compound, space group, case, method, result
trigonal Ge₃Si₅C₅Sn₃, "P3m1, No. 156", -, rev-vdW-DF2, lattice parameter a 3.373 Å; unit-cell parameter c 26.67 Å; crystal density 4.895 g/cm^3; mean nearest-neighbour distance 2.085 Å
trigonal SnAuAg₂, "P3m1, No. 156", pressure: 8 GPa, r2SCAN meta-GGA, lattice parameter a 2.987 Å; unit-cell parameter c 28.15 Å; crystal density 12.17 g/cm^3; mean nearest-neighbour distance 2.864 Å; average distance from the Au site to its first coordination shell 2.927 Å
Mg3PAs, Cmme, -1.2% uniaxial strain along [001], DFT (PBEsol), lattice parameter a 8.488 Å; lattice constant b 8.732 Å; unit-cell parameter c 5.997 Å; crystal density 2.672 g/cm^3; mean nearest-neighbour distance 2.600 Å; shortest Mg nearest-neighbour distance 2.579 Å
tetragonal SnMgSTe, "P4/mmm, No. 123", pressure: 4 GPa, r2SCAN meta-GGA, lattice parameter a 4.160 Å; unit-cell parameter c 5.603 Å; crystal density 5.185 g/cm^3; mean nearest-neighbour distance 2.801 Å; mean bond length between the Mg site and its 6 nearest neighbours 2.895 Å